DFT results

Formula; Space group; Case; Method; Surface energy σ [J/m^2]
MgSc2Zn; Fm-3m; (110) surface, 7.3 Å film; BEEF-vdW; 1.15